| Formula | Functional | Remark | W-I distance in the transition state (breaking bond) [Å] | Magnitude of the transition state's imaginary frequency (rigid slab) [cm-1] | Net Bader charge on the adsorbate in the transition state [e] | Zero-point correction to the forward barrier [eV] |
|---|---|---|---|---|---|---|
| surface decomposition of WOI* to WO* + I* on the Si termination of tetragonal-phase WSi2(112) | rev-vdW-DF2 | the surface itself rearranges | 3.43 | 24 | -1.13 | -0.01 |